{"formula": "ordered Hf0.5Zr0.5O2", "sg": "Pc", "case": "Si_Hf–W_Hf complex, polar orthorhombic phase, Hf and Zr in alternate (001) planes, charge 0, spin 1, about C1 symmetry, nucleus: Hf with 7 O at 2.03 to 2.30 Å, 3.74 Å from the atom with the most spin", "xc": "DD-PBE0 on HSE06 geometries", "remark": "hardly checked against measurements for such a metal; the isotropic part lacks core polarization", "isotropic ¹⁷⁷Hf hyperfine coupling a [MHz]": 3.38, "axial ¹⁷⁷Hf hyperfine coupling b (A∥ = a + 2b) [MHz]": 0.29}
{"formula": "CoSn", "sg": "P6/mmm", "case": "slip by 1/3[2-1-10] on (01-10), between atomic planes 1.51 Å apart", "xc": "RPBE on r2SCAN geometries", "remark": "not checked against measurements", "unstable stacking fault energy (relaxed only along the normal) [mJ/m²]": 1213}
{"formula": "amorphous In-Ga-Zn oxide (In:Ga:Zn = 1:2:1)", "case": "O atom (of a hydroxyl; neighbours Ga at 1.87 Å (which has 4 O), Ga at 1.89 Å (5 O); H at 1.016 Å; 1.02 Å from the defect) at interstitial H (charge +1; as a hydroxyl; nearest metals Ga at 2.3 Å, Ga at 2.6 Å, In at 2.7 Å, Ga at 2.8 Å and In at 3.0 Å)", "xc": "LAK with a full core hole on r2SCAN geometries", "remark": "such values missed their lab check; a learned potential made the glass", "shift of the onset of the O K-edge absorption (relative to the same atom without the defect) [eV]": 1.84, "shift of the centroid of the O K-edge absorption (relative to the same atom without the defect) [eV]": 1.11}
{"formula": "Ge DB (Si3≡Ge•) near the relaxed-Si0.75Ge0.25(001)/SiO2 interface", "case": "0.5 Å into the Si0.75Ge0.25 from interface 2, total charge 0, reaction: Ge• + H2O → Ge-OH + H", "xc": "HISS", "remark": "one path at one site in one model; the released atom ends up bonded, not free; an end point may not be fully relaxed; the path dips below its start; the reactants have a lower arrangement; not checked against measurements", "forward barrier [eV]": 1.11, "reaction energy (final less initial state) [eV]": 0.24}
{"formula": "Sc-doped InP (F-43m, 3.1×10²⁰ cm⁻³, 1.56% of In sites substituted)", "case": "periodically repeated neutral impurity, at the pure host's r2SCAN+rVV10 lattice constants, SOC not included", "xc": "LAK on r2SCAN geometries", "remark": "not checked against measurements", "number of free carriers per dopant in the host's bands": 0.00}
{"formula": "the transition state of the gas-phase protolysis Ni(EtCp)2 + HCOOH → Ni(EtCp)(HCOO) + EtCpH", "case": "triplet path; EtCpH: 1-ethylcyclopentadiene", "xc": "ωB97X-D3(BJ)", "Ni-C distance (breaking bond) [Å]": 2.25, "Ni-C Mayer bond order (breaking bond)": 0.83, "H-O distance (breaking bond) [Å]": 1.24, "H-O Mayer bond order (breaking bond)": 0.43, "Ni-O distance (forming bond) [Å]": 2.03, "Ni-O Mayer bond order (forming bond)": 0.43}
{"formula": "the aqueous cleavage of the Ge-Si bond of Ge(SiH3)(OH)F-SiH3 (a cluster model of SiGe) by water", "case": "3 further explicit waters, in pure water, associative path", "xc": "ωB97M-V/C-PCM//B3LYP-D4", "remark": "this method missed its lab check; ωB97M-V's barriers for Ge and SiGe are far above those from measured etch rates", "Gibbs energy barrier at 25 °C (largest rise from the reactants or any minimum reached first) [kJ/mol]": 169.3, "log10 of the Eyring rate per bond in s⁻¹ (25 °C, in pure water)": -16.9}
{"formula": "NiAl", "sg": "Pm-3m", "case": "Re diffusion via vacancies, at an Al lattice site with a paired Al vacancy, rich limits bounded by the pure elements or by spontaneously forming vacancies, no competing compounds included", "xc": "optB86b-vdW on r2SCAN geometries", "remark": "the same calculation in r2SCAN missed its lab check; an upper bound; diffusion in real samples may be far faster", "activation energy of diffusion with equilibrium vacancies (Ni-rich) [eV]": 2.53, "activation energy of diffusion with equilibrium vacancies (Al-rich) [eV]": 3.59}
{"formula": "ZnTe", "sg": "F-43m", "case": "P on Te's site next to interstitial H, in its lowest form at each charge", "xc": "HSE06 hybrid DFT", "remark": "not checked against measurements", "change in formation energy at a hydrostatic volume change of -1.5% (charge 0) [meV]": -17, "change in formation energy at a hydrostatic volume change of +1.5% (charge 0) [meV]": 14, "change in formation energy at -2% biaxial strain in the (001) plane in the most favourable orientation (charge 0) [meV]": -28, "change in formation energy at +2% biaxial strain in the (001) plane in the most favourable orientation (charge 0) [meV]": 12, "change in formation energy at -1% strain under uniaxial stress along [110] in the most favourable orientation (charge 0) [meV]": -15, "change in formation energy at +1% strain under uniaxial stress along [110] in the most favourable orientation (charge 0) [meV]": -8}
{"formula": "an adlayer of acac on Al/Ru-terminated RuAl(110)", "case": "1.01 nm² cell, acac: acetylacetonate", "xc": "optB88-vdW//rev-vdW-DF2", "remark": "not checked against measurements", "mean formation energy per adsorbate (1.0 per nm², against CH4(g), H2O(g) and H2(g)) [eV]": 3.27, "mean formation energy per adsorbate (2.0 per nm², against CH4(g), H2O(g) and H2(g)) [eV]": 3.22, "mean formation energy per adsorbate (3.0 per nm², against CH4(g), H2O(g) and H2(g)) [eV]": 3.46, "mean formation energy per adsorbate (3.9 per nm², against CH4(g), H2O(g) and H2(g)) [eV]": 4.14}
{"formula": "Σ27 (552)[1-10] symmetric tilt grain boundary in bcc Nb", "xc": "r2SCAN + Landauer transport", "remark": "this method missed its lab check; may not be converged", "specific resistance [fΩ m²]": 0.643, "mean electron reflection probability [%]": 54.6, "Landauer conductance per area [×10¹⁵ S/m²]": 0.8485}
{"formula": "a-In–Ga–Zn–O with cation ratio In:Ga:Zn = 2:3:1", "case": "H atom (neighbours Ga at 1.67 Å (which has 4 O); nearest O at 2.43 and 2.56 Å) at an O vacancy holding one H (charge 0; as H on metal; the missing O was bonded to 1 In, 2 Ga and 1 Zn; nearest metals Ga at 1.9 Å, Zn at 2.1 Å, Ga at 2.5 Å, In at 2.7 Å and Ga at 3.3 Å)", "xc": "LAK on r2SCAN geometries", "remark": "not checked against measurements; a learned potential made the glass; it may ionize in a larger cell; this form is never the stable one in HSE06", "isotropic ¹H hyperfine coupling [MHz]": 25.5, "principal ¹H hyperfine value (smallest in size) [MHz]": 22.6, "principal ¹H hyperfine value (middle in size) [MHz]": 23.2, "principal ¹H hyperfine value (largest in size) [MHz]": 30.6}